First-principles data

HSE06 hybrid DFT predicts that FeCo2 (space group P21/m) (remark: doubtful: the cells may be in different spin or electronic states, so their differences needn't come from the stated change) has a density of states within about 0.4 eV of the Fermi energy of 0.424 states/eV per atom.

HSE06 hybrid DFT gives Lu substituting for Sc in LaSc2Zn (space group P4/mmm) (1 in 16) a density of states within about 0.4 eV of the Fermi energy of 0.852 states/eV per atom.

HSE12s predicts that a neutral titanium monovacancy in Zr2Ti2Se5Te3 (space group P1) (calculated in a cell of 36 atoms) has a density of states within about 0.4 eV of the Fermi energy of 0.228 states/eV per atom.

r²SCAN+D3(BJ)+SOC gives A15 W3Si (space group Pm-3n) a density of states within about 0.4 eV of the Fermi energy of 0.410 states/eV per atom.

AM05 gives SrCaRuCuZn6 (space group Cm) a density of states within about 0.4 eV of the Fermi energy of 0.453 states/eV per atom.

HISS predicts that a neutral platinum monovacancy (next to 4 Al and 4 Cu) in Pt4Cu3Al3 (space group P3m1) (calculated in a cell of 30 atoms) has a density of states within about 0.4 eV of the Fermi energy of 0.271 states/eV per atom.

DFT (PBEsol) predicts that a neutral Pt vacancy (5-fold site) in Ca2RuPt3Si4 (space group P-4m2) (30-atom cell) has a density of states within about 0.4 eV of the Fermi energy of 0.369 states/eV per atom.

vdW-DF2 predicts that a neutral Zr-on-Zn antisite in ZrAgZnSn (space group Pmmm) (32-atom cell) has a density of states within about 0.4 eV of the Fermi energy of 0.425 states/eV per atom.

r2SCAN meta-GGA predicts that Cl substituting for C (site 2 of 3) in Ti8C5 (space group R-3m) (20% Cl) has a density of states within about 0.4 eV of the Fermi energy of 0.504 states/eV per atom.

TASK predicts that a ruthenium-for-cobalt substitution in Ir3Co (space group Pmmm) (25% Ru doping) has a density of states within about 0.4 eV of the Fermi energy of 0.896 states/eV per atom, a DOS spin polarization near EF of -11.41 %, a total spin moment ms of the cell of 7.134 Bohr magnetons and a maximum local spin moment of 2.087 Bohr magnetons.

MVS predicts that a zinc-for-nickel substitution in AuNiBi (space group F-43m) (1/8 substitution) (remark: doubtful) has a density of states within about 0.4 eV of the Fermi energy of 0.493 states/eV per atom.

DFT-LDA predicts that a neutral Y vacancy in Y2ZnAl (space group Fm-3m) (32-atom cell) has a density of states within about 0.4 eV of the Fermi energy of 0.729 states/eV per atom.

DFT (PBEsol) predicts that ZrNbAlC (space group P-6m2) has a density of states within about 0.4 eV of the Fermi energy of 0.384 states/eV per atom.

DFT-LDA gives Mg3Y3PdCuGa (space group P-6) a density of states within about 0.4 eV of the Fermi energy of 0.743 states/eV per atom.

MGGAC gives YPtAs (space group P63/mmc) a density of states within about 0.4 eV of the Fermi energy of 0.257 states/eV per atom.

r²SCAN+rVV10 predicts that Ti2IrRhNi2Al2 (space group P-4m2) has a density of states within about 0.4 eV of the Fermi energy of 0.753 states/eV per atom.

r2SCAN meta-GGA predicts that PtAgBi2O6 (space group R3) (remark: doubtful: the average over energy may be far from the value at the Fermi level itself, and can even change the other way) has a density of states within about 0.4 eV of the Fermi energy of 0.302 states/eV per atom.

LAK gives a neutral silicon monovacancy (next to 4 Si) in Si3C (space group P-3m1) (calculated in a cell of 32 atoms) a density of states within about 0.4 eV of the Fermi energy of 0.159 states/eV per atom.

r²SCAN+rVV10 gives Ca2IrGaO6 (space group C2/m) a density of states within about 0.4 eV of the Fermi energy of 0.321 states/eV per atom, a DOS spin polarization near EF of -81.05 % and a maximum local spin moment of 0.929 Bohr magnetons.

DFT (PBEsol) predicts that a cadmium-for-indium substitution in Y3Rh2AuIn3 (space group P-62m) (11.1% Cd doping) has a density of states within about 0.4 eV of the Fermi energy of 0.631 states/eV per atom.

DFT-LDA gives an aluminum-for-zinc substitution in Mg3Pt3Zn2 (space group P63/mcm) (1/8 substitution) a density of states within about 0.4 eV of the Fermi energy of 0.373 states/eV per atom.

DFT (PBEsol) gives a lithium-for-copper substitution in SrCuGe (space group P4/nmm) (1/8 substitution) a density of states within about 0.4 eV of the Fermi energy of 0.510 states/eV per atom.

HSE03 predicts that Ti9Ta2Pd16 (space group Cm) (close pair) has a density of states within about 0.4 eV of the Fermi energy of 0.584 states/eV per atom.

r2SCAN meta-GGA gives a neutral Mg vacancy (next to 6 Mg and 8 Rh) in Mg2Rh3Si (space group Cmmm) (36-atom cell) a density of states within about 0.4 eV of the Fermi energy of 0.289 states/eV per atom.

HSE06 hybrid DFT predicts that a neutral Ta vacancy (13-fold site) in Ta3Cr (space group P4/mmm) (32-atom cell) has a density of states within about 0.4 eV of the Fermi energy of 0.825 states/eV per atom.

r2SCAN meta-GGA gives CuNi5Se8 (space group F-43m) a density of states within about 0.4 eV of the Fermi energy of 0.610 states/eV per atom.

r²SCAN+D3(BJ) predicts that a neutral sulfur antisite on the selenium site (site 5 of 6) in TaSn3S2Se6 (space group P3m1) (calculated in a cell of 36 atoms) has a density of states within about 0.4 eV of the Fermi energy of 0.207 states/eV per atom.

r2SCAN meta-GGA predicts that a 2D slab of NiNb2S4Se2 has a density of states within about 0.4 eV of the Fermi energy of 0.175 states/eV per atom.

r2SCAN meta-GGA predicts that a strontium-for-cesium substitution in Cs2VCl4Br2 (space group I4/mmm) (1/8 substitution) has a density of states within about 0.4 eV of the Fermi energy of 0.218 states/eV per atom, a DOS spin polarization near EF of 99.82 %, a total spin moment ms of the cell of 5 Bohr magnetons and a maximum local spin moment of 1.436 Bohr magnetons.

r²SCAN+rVV10 predicts that Li substituting for Co in delafossite PdCoO2 (space group R-3m) (1 in 7) has a density of states within about 0.4 eV of the Fermi energy of 0.423 states/eV per atom, a DOS spin polarization near EF of -20.17 % and a maximum local spin moment of 0.089 Bohr magnetons.

DFT (PBEsol) gives Si substituting for In (next to 11 Ag and 1 In) in Ag13In3 (space group Amm2) (1 in 6) a density of states within about 0.4 eV of the Fermi energy of 0.267 states/eV per atom.

DFT-LDA gives a neutral copper monovacancy (8-fold site) in MgCu5 (space group P6/mmm) (calculated in a cell of 36 atoms) a density of states within about 0.4 eV of the Fermi energy of 0.339 states/eV per atom.